DFT results

Ru(0001) with 6.0×10¹⁴ cm⁻² Cl adsorbed on the terrace, etch step *RuCl3 + *Cl → RuCl4(g) (the Ru is an adatom, and takes Cl from the terrace), surface area of 1.01 nm² per cell
functional: r2SCAN+rVV10
remark: not checked against measurements
E<sub>a</sub>: 0.00 eV
reverse activation barrier relative to the adsorbed products: 0.48 eV

OH-covered SiO<sub>2</sub> (101) surface (α-cristobalite model) with 4.9 (Si-O)3Si-OH groups per nm², etch step (*O)2Si(OH)2 + H3PO4(g) → (*O)Si(OH)2(OPO(OH)2) + *OH (H3PO4 breaking the Si-O back bond; once the site has reacted with 1 H2O), surface area of 1.63 nm² per cell
functional: transition-state theory on ωB97M-V//r2SCAN+rVV10 with a CCSD(T) cluster correction
remark: r2SCAN+rVV10 missed its lab check on barriers; a higher saddle may lie on the way; the saddle may be that of another motion
log10 of the rate per empty site in s⁻¹ for gas-phase reactant at 1 Torr crossing the barrier at 600 °C: -1.0
base-10 logarithm of the forward rate constant in s⁻¹ at 25 °C, with the adsorbed state as the initial state: -10.7
base-10 logarithm of the forward rate constant in s⁻¹ at 250 °C, with the adsorbed state as the initial state: -1.0
base-10 logarithm of the forward rate constant in s⁻¹ at 600 °C, with the adsorbed state as the initial state: 4.1

c-Si, interstitial Nb atom, charge +2, spin 3/2, about Td symmetry, nucleus: Si with 4 Si at 2.35 to 2.36 Å, 6.1 Å from the atom with the most spin, mean of 24 alike
functional: r2SCAN on HSE06 geometries
remark: sensitive to the k-mesh; the isotropic part lacks core polarization
Si-29 contact hyperfine constant: -1.83 MHz
silicon-29 dipolar hyperfine coupling constant (A∥ − A<sub>iso</sub>)/2: -0.35 MHz

amorphous 2:1:2 indium-gallium-zinc oxide, In atom (bonded to 6 O at 2.10 to 2.60 Å), defect-free, melt-quenched sample 2
functional: LAK on r2SCAN geometries
remark: such values missed their lab check, which had only other elements; a learned potential made the glass; the sign means little, as η is near 1
¹¹⁵In NMR quadrupolar coupling parameter C_Q: 185 MHz

amorphous GaZnO_x (Ga/Zn = 1/5), Zn atom (neighbours O at 1.89, 1.94 and 2.03 Å; nearest metal Zn at 2.83 Å; 1.94 Å from the defect) at an O vacancy (charge +1; the missing O was bonded to 1 Ga and 2 Zn; nearest metals Ga at 1.8 Å, Zn at 1.9 Å, Zn at 2.0 Å, Zn at 3.2 Å and Ga at 3.2 Å)
functional: HSE06 on r2SCAN geometries
remark: a learned potential made the glass; this form is never the stable one in HSE06
local s spin magnetization inside the PAW sphere: 0.029 electrons
p-projected spin density integrated over the atomic PAW sphere: 0.035 electrons
atomic d spin population ρ<sub>d</sub> within the PAW radius: 0.007 electrons

the gas-phase dissociative electron attachment e⁻ + CH2=CHCN → CH2CCN + H⁻, parent molecule: acrylonitrile
functional: r2SCAN-D4//ωB97X-D3(BJ)
remark: not checked against measurements
thermodynamic threshold (T = 0 K): 3.44 eV

amorphous In-Ga-Zn oxide (In:Ga:Zn = 1:2:1), Ga atom (with a share of the trapped electrons; neighbours O at 1.86, 1.87 and 1.91 Å; nearest metal Zn at 2.70 Å; 1.61 Å from the defect) at an O vacancy (charge 0; the missing O was bonded to 2 Ga and 1 Zn; nearest metals Zn at 1.6 Å, Ga at 1.6 Å, Ga at 1.6 Å, Ga at 3.1 Å and Ga at 3.3 Å)
functional: LAK ΔSCF on r2SCAN geometries
remark: not checked against measurements; a learned potential made the glass
core-electron binding energy shift ΔCEBE of Ga 2p from the Ga mean in the defect-free film: 0.05 eV

3C-SiC, Sb at the Si position, defects of charge +1, ignoring scattering from mobile carriers
functional: r2SCAN + T-matrix and Boltzmann transport
remark: this method missed its lab check on dopants that give free carriers; the defect's scattering is probably a little low; may not be converged in the phonon mesh
lattice thermal conductivity κ<sub>L</sub> (300 K, 1e17 defects/cm³): 501 W/m·K
lattice thermal conductivity at 300 K for a defect concentration of 1 × 10¹⁸ cm⁻³: 473 W/m·K
κ<sub>ph</sub> (T = 300 K, n<sub>def</sub> = 1 × 10¹⁹ cm⁻³): 378 W/m·K
300 K lattice thermal conductivity at a defect density of 1E20 cm-3: 208 W/m·K